Calculated properties

With HSE06 on r2SCAN geometries, we obtain for an In atom (with a share of the trapped electrons; neighbours O at 2.09, 2.10, 2.30 and 2.31 Å; nearest metal In at 2.74 Å; 2.71 Å from the defect) at interstitial H (charge -1; as a hydroxyl; nearest metals Zn at 2.5 Å, In at 2.7 Å, In at 2.7 Å, Zn at 3.1 Å and In at 3.3 Å) in a-InGaZnO4 at a low density of 5.24 g/cm³ (remark: such values missed their lab check, which had only other elements; a learned potential made the glass; it may ionize in a larger cell; metals trap two of the electrons, and in HSE06 such forms are almost never as stable as charge +1; includes a lasting rearrangement of the glass) a nuclear quadrupole interaction constant C_Q(¹¹⁵In) of -330 MHz and an asymmetry parameter of the nuclear quadrupole interaction of 0.61.
With PBEsol + non-self-consistent spin-orbit coupling on rescaled r2SCAN geometries, we obtain for a free-standing (100) nanofilm (thickness 3.04 nm) of Rh (Fm-3m) (16 monolayers, 300 K, transport along [011]) (remark: not checked against measurements) a ballistic electrical conductance per unit width with a rigid -0.2 eV shift of the Fermi level of 65.2 G₀/nm, a ballistic electrical conductance per unit width with a rigid -0.1 eV shift of the Fermi level of 66.2 G₀/nm, a ballistic electrical conductance per unit width with a rigid +0.1 eV shift of the Fermi level of 67.0 G₀/nm and a ballistic electrical conductance per unit width with a rigid +0.2 eV shift of the Fermi level of 68.4 G₀/nm.
Calculations on gaseous 1,4-C6H4F2 (name: 1,4-difluorobenzene) with ωB97M-V without VV10//ωB97X-D3(BJ) yield a permanent dipole moment (PDM) of 0.00 D and an isotropic static electronic polarizability of 10.2 Å^3.
With RPBE//rev-vdW-DF2, we obtain for the surface reaction CH3NH2(a) → CH3(a) + NH2(a) on NiSi(010) terminated by both Ni and Si atoms (cell with b < a < c) (remark: not checked against measurements) a reaction energy relative to isolated adsorbed species, without coadsorbate interactions of -0.73 eV.
Calculations on a boron interstitial defect in bixbyite In2O3 (defects of charge +3 at 1 × 10²⁰ cm⁻³, no scattering by free electrons or holes) with HSE06 (partly with r2SCAN force constants) + T-matrix and Boltzmann transport (remark: the same calculation in r2SCAN missed its lab check on dopants that give free carriers; the defect's scattering is probably a little low) yield a lattice thermal conductivity κ_L at room temperature with the defect modeled as a massless force-constant perturbation of 9.47 W/(m K).
With CCSD(T)//PBE0-D3(BJ), we obtain for the gas-phase reaction FeCpH(CO)2 → FeCpH(CO) + CO (remark: a large T1 diagnostic) a bond strength as the dissociation enthalpy at T = 298 K of 207.0 kJ mol⁻¹.
With DD-r2SCAN, we obtain for a cobalt interstitial defect in monoclinic HfO2 (P21/c) (minimum-energy configuration at every charge state) (remark: not checked against measurements) an E(+2/+1) - E_VBM of 3.46 eV, a d(E_T − E_V)/dp, +2/+1 level of 6 meV/GPa and a linear pressure coefficient of E_CBM − ε(+2/+1) of 2 meV/GPa.
With DFT-LDA, we obtain for wurtzite-structure ZnO with 16.7% of its cation sites occupied by Mg (film orientation (0001), biaxial strain -3%, one Zn40Mg8O48 SQS, switching path: uniform, via layered hexagonal) (remark: not checked against measurements) an end-point energy difference of the switching path (final minus initial) at fixed dopant arrangement of -0.1 meV per formula unit.
With PBEsol ΔSCF on r2SCAN+rVV10 geometries, we obtain for a surface W atom (bonded to 10 W, and to N of the adsorbate; 0.1 Å above the adsorbate-free surface's top heavy atom) beside intact adsorbed SiMe3(NMe2) on bare W(110) (coverage 0.88 per nm²) (remark: its lab check passed, but had no case like this) a W 4f7/2 core-level binding energy relative to E_F (calibrated against one experimental peak) of 31.30 eV and a W 4f7/2 BE shift from the substrate signal of -0.09 eV.
Calculations on the reaction P-O + H2 → P-H + H-O of one molecule with one P-O bond in borophosphosilicate glass with three B and two P to 14 Si (modelled as Si28B6P4O75) (at one 1.58 Å bond picked for a low transition state, with the attacked P bonded to 4 O, and the leaving O to 1 P and 1 Si at an angle of 122° to the bond) with r2SCAN+rVV10 (remark: this method missed its lab check on reaction energies; the glass is a bond-switching model; includes a settling of the glass itself) yield a free energy change of the reaction at 25 °C with every gaseous species at 1 bar of 0.60 eV, a free energy change of the reaction at 400 °C with every gaseous species at 1 bar of 1.09 eV and a free energy change of the reaction at 900 °C with every gaseous species at 1 bar of 1.75 eV.
With r2SCAN+rVV10, we obtain for the reaction Ru(EtCp)(NC4H4) → RuC11H13N(H)* (in which the surface's O-H bond parts, with what it took from the surface in brackets; Ru(EtCp)(NC4H4) = (ethylcyclopentadienyl)(pyrrolyl)ruthenium) on amorphous Ta2O5 surface with an OH density of 4.7 nm⁻² (1.27 nm² surface unit cell) (remark: one patch of a glass that a learned potential made; the path is probably at a poor site; the slab has a lower form) a N–H bond length of the newly formed bond in the product of 1.10 Å.
Calculations on the aqueous cleavage of the Al-O bond of Al(OH)2(H2O)-OAl(OH)2(H2O) (a cluster model of Al2O3) by water (3 further explicit waters, in pure water, hydrolysis) with ωB97M-V/SMD//B3LYP-D4 (remark: this method missed its lab check; the change with temperature is unreliable; the metal has fewer neighbors than in many solids, so may react far more easily than its film; the metal may hold too few waters; ωB97M-V's barriers on metals are below measured ones; forms with a further bridge, which can be much lower, were left out) yield a ΔG‡ at 80 °C (maximum rise in G from the reactants or any prior minimum) of 36.9 kJ mol⁻¹, a decadic logarithm of the Eyring–Polanyi rate per bond in s⁻¹ at 80 °C in neat water of 7.4, a ΔG‡ at 160 °C (maximum rise in G from the reactants or any prior minimum) of 51.1 kJ mol⁻¹ and a decadic logarithm of the Eyring–Polanyi rate per bond in s⁻¹ at 160 °C in neat water of 6.8.
With RPBE on rescaled PBEsol geometries, we obtain for the type-B ledge (close-packed, with a triangular microfacet as its riser) on the (111)-oriented surface of CoSi2 (fluorite structure, unreconstructed, full Si-Co-Si trilayer termination, single-layer step on vicinal (110), terrace width 4.3 Å, second most stable edge in PBEsol at midpoint chemical potentials, lowest-coordinated edge atom 3-fold Si, 1 excess Si per period relative to bulk and terraces) (remark: such dipoles came out smaller than the few measured ones) an electric dipole moment of one repeat length of step (positive for work function change ΔΦ < 0) of 0.092 D.
With PBEsol ΔSCF on r2SCAN+rVV10 geometries, we obtain for an Al atom (in CH3AlCl; bonded to C and Cl, and to 2 O of the surface) of reacted AlMe2Cl (split into CH3AlCl (on Mo and O) and CH3 (on Mo)) on Mo(110)-(2×1) with 0.5 ML of O in threefold hollow sites (surface coverage 0.89 nm⁻²) (remark: not checked against measurements; other products may be lower) an Al 2p3/2 binding energy shift relative to Al bonded to 2 C and Cl in gas-phase AlMe2Cl, with the work function of the adsorbate-free surface added of -1.08 eV.
Calculations on the aqueous oxidation of the Si-H bond of Si-H at a corner of a ten-atom cage cut from silicon and capped with H, as on a (111) face (a cluster model of silicon) by HO2⁻ (with 3 extra water molecules treated explicitly, 1 mol L⁻¹ etchant, oxidation via a multistep mechanism) with ωB97M-V/C-PCM//B3LYP-D4 (remark: this method missed its lab check) yield a Gibbs free energy of association of the separated reactants into the reactant complex at 25 °C of 27.7 kJ mol⁻¹, a free energy of the Si–O bond-forming transition state TS1 relative to the isolated reactants at 25 °C of 30.8 kJ mol⁻¹, a Gibbs energy of the addition intermediate at 25 °C measured from the isolated reactants of 11.6 kJ mol⁻¹ and a Gibbs free energy of the product complex relative to the separated reactants at 25 °C of -410.8 kJ mol⁻¹.
With rev-vdW-DF2, we obtain for the reaction Ti(C6H6)2* → Ti(C6H6)* + C6H6* on Si-terminated C54-TiSi2(111) precovered with 17.6 Si per nm² (1.82 nm² surface supercell) (remark: the layer is metastable; DFT didn't follow the whole path) a r(Ti···C) of the scissile bond in the transition structure of 2.34 Å, a magnitude of the imaginary frequency at the transition state in the rigid-slab approximation of 110 1/cm, a transition-state net Bader charge of the adsorbate of 0.72 e and a ZPE correction to E_a,fwd of -0.04 eV.
With ωB97X-D3(BJ), we obtain for gaseous ScCp2⁻ (triplet, anion of: bis(cyclopentadienyl)scandium) (remark: a ground state's spin is unsure; more diffuse functions might bind the anion more; the ion is at best metastable) a ZPE of 4.547 eV.
With r2SCAN+rVV10, we obtain for Hf0.5Zr0.5O2 in the monoclinic P21/c phase (Hf16Zr16O64 SQS supercell, one configuration, matched to the polar phase's (011) plane at +2% biaxial strain, own lowest-energy orientation) a ρ of 8.388 g cm⁻³ and an effective polar phonon frequency ω_eff of 333 1/cm.
With r2SCAN + harmonic transition-state theory on rescaled RPBE geometries and vibrations, we obtain for interstitial oxygen diffusion in Ni (Fm-3m) (ferromagnetic, 1 bar O2, assuming a dilute solution and no compound formation) (remark: the same calculation in RPBE missed its lab check on diffusivities; this functional tends to overestimate metals' moments) a base-10 logarithm of the permeability in atoms per meter per second at 100 °C of 1.3, a base-10 logarithm of the permeability in atoms per meter per second at 400 °C of 8.8 and a base-10 logarithm of the permeability in atoms per meter per second at 800 °C of 12.3.
With HSE06 hybrid DFT, we obtain for Co on Ge's site in diamond-cubic Ge (Fd-3m) (net spin 2 μB at charge -1 and 3 μB at charge -2) (remark: this level is far from its measurements; such barriers missed their lab check, and real ones can be far lower) a classical barrier for electron capture at charge state -1 (configuration-coordinate diagram) of 0.71 eV, a Marcus-theory energy barrier to electron capture, initial charge -1 of 1.47 eV and a non-radiative hole-capture barrier by Marcus theory, starting from charge state -2 of 0.49 eV.
Calculations on tetragonal (P42/nmc) Hf0.5Zr0.5O2 with Ge on 3.12% of the cation sites and uncompensated vacancies on 3.12% of the O sites (stress-free, one quasi-random Zr16Hf15GeO62 cell) with r2SCAN+rVV10 (remark: not checked against measurements) yield a K_VRH of 172 GPa and a G_VRH of 43 GPa.
Calculations on C2H2* → 2 CH* on Al-terminated Al3Ta(110) with r2SCAN+rVV10//rev-vdW-DF2 (remark: the same calculation in rev-vdW-DF2 missed its lab check) yield a forward activation barrier from the adsorbed reactant of 0.89 eV and an apparent activation barrier, referenced to the gas-phase reactant of -0.98 eV.
With r2SCAN meta-GGA, we obtain for polar Pca2₁ Hf0.5Zr0.5O2 containing Ga on 6.25% of cation sites together with compensating O-site vacancies on 1.56% of O sites (unstressed, one Hf15Zr15Ga2O63 special quasi-random structure, single-domain, long axis labelled 1, positive 3 along the polarization relative to the fluorite parent phase) (remark: not checked against measurements) a piezoelectric stress coefficient e33 of -1.14 C/m2, a piezoelectric stress coefficient e31 of -1.86 C/m2, a piezoelectric stress coefficient e32 of -1.61 C/m2, a piezoelectric stress coefficient e15 of -0.31 C/m2 and a piezoelectric stress coefficient e24 of 0.88 C/m2.
Calculations on a Si dangling bond (backed by three O) with added H near the interface of SiO2 on Si(111) (4.8 Å into the amorphous SiO2 from interface 2) with HSE06 hybrid DFT (remark: one site in one model; a lower structure may be missing; this method missed its lab check) yield a binding energy (positive if bound) relative to interstitial H 5.3 Å into the amorphous SiO2 (Fermi level at the VBM of Si) of 2.88 eV, a binding energy (positive if bound) relative to interstitial H 5.3 Å into the amorphous SiO2 (Fermi level at mid-gap of Si) of 3.46 eV and a binding energy (positive if bound) relative to interstitial H 5.3 Å into the amorphous SiO2 (Fermi level at the CBM of Si) of 4.00 eV.